Calculated properties

Task: estimate the r2SCAN on HSE06 geometries result for vanadium on the Si site complexed with Mg on the Si site in 4H-silicon carbide (4H polytype, charge 0, spin 1/2, on the hexagonal site of Si and the quasi-cubic site of Si, about C1 symmetry, nucleus: C with 3 Si at 1.85 to 1.86 Å and 1 Mg at 2.16 Å, with the most spin).
Answer: net spin on the atom (in its Voronoi cell) 0.422 electrons